crystal, symmetry, case, theory, substitution energy [eV]
layered hexagonal AlN, "P6₃/mmc, no. 194", "O_N, site fraction 1/24", SevenNet-0+D3(BJ) (machine-learned potential), -2.38